A niobium substitutional on hafnium neighboring the oxygen vacancy in monoclinic hafnium oxide [P21/c, monoclinic] (lowest formation energy configuration for each q) was studied in DD-r²SCAN (remark: not checked against measurements), where its charge-state transition level (-/0) referenced to the VBM equals 5.02 eV, its ∂(ε(0/-1) − E_VBM)/∂P equals 25 meV/GPa and its d[EC − ε(0/-1)]/dP equals -17 meV/GPa.